DFT results

formula, space group, case, theory, remark, result
additional O atom in a-Ta4N, -, "in one simulation cell, at the highest saddle point of the most favorable long-range diffusion path, 1.99, 2.00 and 2.09 Å from neighboring Ta atoms, excluding zero-point energy", DFT-r2SCAN, not checked against measurements; for H in metallic glasses such barriers are mostly above the measured ones; a learned potential made the glass, "activation energy of permeation (per atom, from triplet O2 gas) -1.92 eV; activation energy of diffusion 2.42 eV"
"STHs (O-O peroxide defect, q = +2) in a-In-Ga-O (In/Ga = 2/1)", -, -, HSE06 (relaxed in HSE06), "a learned potential made the glass; not checked against measurements, and a related check on crystals missed", standard deviation over sites at the top of the valence band of the effective correlation energy U 0.18 eV
an isolated pair of neutral Si and Xe atoms, -, "lowest electronic state found, relative to the separate atoms", scalar-relativistic Hartree-Fock, not checked against measurements, interaction energy (2 Å apart) 4.777 eV; interaction energy (2.2 Å apart) 2.457 eV; interaction energy (2.4 Å apart) 1.298 eV; interaction energy (2.6 Å apart) 0.701 eV; interaction energy (2.8 Å apart) 0.384 eV
"hydroxylated MgO(111) with 13.1 bridging OH/nm², plus 6.6 adsorbed HF/nm²", -, "removal of one surface atom as MgF2(g), 0.92 nm² supercell", HSE06//r²SCAN+rVV10, "not checked against measurements; a rebuilt layer, which a real surface needn't reach; an upper bound", "removal energy (at the easiest site found, with any ligands taken from the surface) 5.48 eV"
oxygen adatom on the (10-11) surface of ruthenium, -, -, r²SCAN+rVV10//rev-vdW-DF2, the same calculation in rev-vdW-DF2 missed its lab check, formation energy (against H2O(g) and H2(g)) -0.76 eV
the aqueous reaction HF + SiF(NHSiH3)3 → SiF2(NHSiH3)2 + SiH3(NH2), -, "undissociated molecules at 1 mol/L in pure water, no explicit solvent", ωB97M-V/SMD//B3LYP-D4, checked against only a few measurements; the continuum hydrates HF too weakly, Gibbs energy of reaction at 25 °C -67.5 kJ/mol; electronic energy of reaction -60.4 kJ/mol
Si4O5N2 on Si(001), -, Si atom (bonded to 2 O at 1.63 Å and 2 N at 1.71 to 1.73 Å; 5.1 Å into the amorphous Si4O5N2 from the interface) in a stack, DFT-HSE06, one small model of the interface, intrinsic-atomic-orbital (IAO) charge of Si (ground state) 1.66 e
anatase TiO2 with 1 Ge for Ti in 16 formula units, -, "stress-free, space group P-4m2", r²SCAN+rVV10, not checked against measurements, share of O in the valence band edge 0.97; share of Ti in the conduction band edge 0.98
surface-bound SiCl on the mixed Co/Si-terminated (110) plane of CoSi2, -, supercell area of 1.21 nm², RPBE//rev-vdW-DF2, not checked against measurements, "mean formation energy per adsorbate (0.8 per nm², against SiH4(g), HCl(g) and H2(g)) -1.37 eV; mean formation energy per adsorbate (6.6 per nm², against SiH4(g), HCl(g) and H2(g)) -1.17 eV; mean formation energy per adsorbate (7.4 per nm², against SiH4(g), HCl(g) and H2(g)) -1.14 eV; mean formation energy per adsorbate (9.9 per nm², against SiH4(g), HCl(g) and H2(g)) -0.79 eV"
the gas-phase reaction AlMe2Cl(OH2) → AlMe2Cl + H2O, -, -, PBE0-D3(BJ), -, Al-O distance to the leaving ligand in the reactant 2.018 Å; total Wiberg-Mayer bond order to the leaving ligand 0.32; relaxed force constant of the bond that breaks 85 N/m; Bader charge on the leaving ligand in the reactant -0.01 e; electronic dissociation energy to unrelaxed fragments 105 kJ/mol
GaN, -, "nearest-neighbor B_Ga–O_N pair, charge +1, atom: N with 1 B at 1.53 Å and 3 Ga at 2.03 Å, 1.5 Å from the defect", PBEsol ΔSCF on r²SCAN geometries, such values missed their lab check, core-level N 1s binding-energy shift (relative to the perfect crystal) 0.85 eV
gaseous FeH(CO)2, -, name: dicarbonylhydridoiron, r²SCAN-D4//ωB97X-D3(BJ), not checked against measurements; a ground state's spin is unsure; a structure keeps a stray imaginary mode, adiabatic ionization energy 7.54 eV
missing O atom near the interface of Al2O3 with 4H-SiC(0001), -, "3.4 Å deep in a-Al2O3 on Si-face 4H-SiC (0001), interface 1, 3 Al neighbours", TASK, one site in one model; includes a wider rearrangement of the stack; not converged with the cell's size; a lower structure may be missing; the same calculation in HSE06 missed its lab check, transition level above valence band of 4H-SiC (+2/0) 1.99 eV
Ir, Fm-3m, Mn on Ir's site at the intrinsic stacking fault on (111), DFT-r2SCAN, -, Bader charge of Mn (on the site nearest the fault plane) 1.01 e; distance from Mn to its nearest atom (on the site nearest the fault plane) 2.713 Å; Bader charge of Mn (far from the fault) 1.01 e; distance from Mn to its nearest atom (far from the fault) 2.706 Å; relaxation volume (far from the fault) -0.9 Å³
"surface-fluorinated α-Al2O3(0001), 15.3 F nm⁻²", -, "ligand transfer F* + Zn(CH3)2 → CH3* + ZnF(CH3), which hands CH3 to a top Al atom (originally bonded to 3 O and 3 F), 1.37 nm² supercell", r²SCAN+rVV10, a surface atom is also pulled from its site; the product has a lower form, zero-point correction to the reaction energy (from the separated reactants to the separated products) -0.01 eV
monoclinic (P21/c) ZrO2 with Sn on 3.12% of the cation sites and uncompensated vacancies on 3.12% of the O sites, -, "stress-free, one quasi-random Zr31SnO62 cell", r²SCAN+rVV10, not checked against measurements, energy relative to the polar Pca21 phase -36.3 meV per formula unit
tetragonal Al2SbAs, P-4m2, "point defect Mg_i, alloy with ordered site occupancies", r²SCAN+rVV10, a lower state may be missing, "unpaired electrons (charge +2) 0.0; unpaired electrons (charge +1) 1; local moment on the Mg atom (charge +1, in its PAW sphere) 0.05 μB"
ferroelectric LiNbO3, R3c, point defect Mg_i, r²SCAN with HSE06 band edges, a lower state may be missing; a further charge may be stable, lowest stable charge 0.00 e
unmodified tungsten (110), -, "ordered monolayer of the phosphonic acid C11H25O4P (R-PO(OH)2 → RPO3H* + ½ H2, R = 11-hydroxyundecyl), 3.54 molecules/nm², 1 per cell", BEEF-vdW on rev-vdW-DF2 geometries, this kind of calculation missed its lab check; such changes were mostly too negative, change in work function on coating -1.85 eV
otherwise adsorbate-free Si(001)-(2×1) slab containing rebonded SB steps, -, "reaction CH3* + H* → CH4(g) (recombinative desorption) at two neighbouring rebonded atoms at a step's foot (Si-CH3 and Ge-H), 4.73 nm² supercell", HSE06-D3(BJ)//r²SCAN+rVV10, "r2SCAN+rVV10 missed its lab check on barriers; its electronic state is in doubt; the steps were kept buckled, though a level form with spins is lower in some methods", activation barrier 2.64 eV
Zn-Ta co-doped wurtzite GaN with 33.3% Zn and 16.7% Ta on the cation sites, -, "no applied stress, one quasirandom Ga24Zn16Ta8N48 supercell, lowest-energy route found for polarity inversion of 48 f.u., path unconstrained", r²SCAN+rVV10, not checked against measurements, switching barrier 57.8 meV per formula unit
methylated a-SiO2 (SiOCH model) with 2.8 Si-CH3 and 1.4 OH per nm², -, "inhibitor layer of FC6H4NH2 (bound by FC6H4NH2 → C6H5NF* + H*, opening a bond of the surface), surface cell area 1.45 nm²", optB88-vdW//r²SCAN+rVV10, r2SCAN+rVV10 missed its lab check on layers' densities and losses; one patch of a glass that a learned potential made; the slab may have a lower form; this layer may not form, reaction energy per added molecule (from 0 to 0.7 per nm²) -1.02 eV; reaction energy per added molecule (from 0.7 to 1.4 per nm²) -1.01 eV; reaction energy per added molecule (from 1.4 to 2.1 per nm²) -0.38 eV; reaction energy per added molecule (from 2.1 to 2.8 per nm²) -0.45 eV; reaction energy per added molecule (from 2.8 to 3.4 per nm²) -0.55 eV; reaction energy per added molecule (from 3.4 to 4.1 per nm²) -0.20 eV
β-Ga2O3 (C2/m) with Ta on 8.33% of the Ga sites (3.2×10²¹ cm⁻³), -, "periodic array of neutral dopants, site beside 6 O, at the undoped r2SCAN lattice, no spin-orbit coupling", HSE06 on r²SCAN geometries, not checked against measurements, theoretical band gap of the undoped host 4.151 eV
S substituting for Al at the coincidence interface of Al3Sc(111) with two sheets of graphene, -, "1 solute per 0.87 nm², 3:16 surface-cell coincidence, twist 30°, graphene strain 1.8% and 1.8%", rev-vdW-DF2, "the same calculation in r2SCAN missed its lab check; an idealized interface, with no sites tried inside the graphene", Rice-Wang change in the work of separation per solute atom (negative if embrittling) (solute on the Al3Sc fracture surface) 0.01 eV